DFT results

compound  space group  case  functional  magnetization M [μB/atom]
TaCo4Ga3  I4/mmm  (100) surface, 4.1 Å film  GGA-PBEsol  0.00